Simulation summary

compound; space group; method; calculated Eg [eV]
rhombohedral ordered Mg0.5Hg0.5Se; R3m; HSE06@PBE; 0.96